Simulation summary

Calculations on Mo3ReS8 (Pm) with PBE+D3(BJ) (remark: doubtful) yield a DOS near EF (about ±0.4 eV) of 0.343 states/eV per atom.
With PBE+D3(BJ), we obtain for In2SeS (P21/m) a V/N of 24.4 Å³ per atom.
Calculations on a 2D slab of BiSbTe3 (R3m) (1 layer) with r²SCAN+D3(BJ) (remark: doubtful) yield a CBM depth below vacuum of 4.20 eV.
Calculations on WMoSe4 (C2/m) with r²SCAN+D3(BJ) yield a unit cell dimension a of 26.68 Å, a b-axis length of 3.302 Å, a length of lattice vector c of 5.719 Å, a density of 8.039 g/cm3, a nearest-neighbor distance averaged over all atoms of 2.526 Å and a ∠(a, c) of the conventional cell of 102.4 degrees.
With PBEsol, we obtain for an oxygen-for-fluorine substitution (O_F) (site 3 of 3) in CdMg3F8 (C2/m) (12.5% O) a total magnetic moment per cell of 1 Bohr magnetons and a maximum site-projected spin moment of 0.718 Bohr magnetons.
With PET-OMAD-S (machine-learned potential), we obtain for In2Ga2As3Sb (Cm) a B0 of 53 GPa.
Calculations on a scandium-for-titanium substitution (Sc_Ti) in zirconium titanate (I-4m2) (under -1% of biaxial strain in the (001) plane, 1 in 5) with LDA yield a total magnetic moment per cell of 1 Bohr magnetons and a maximum site-projected spin moment of 0.176 Bohr magnetons.
With SevenNet-0 (machine-learned potential), we obtain for a neutral F interstitial in HfTiO4 (P-421m) (24-atom cell, from the pure elements) an energy of formation of -0.06 eV.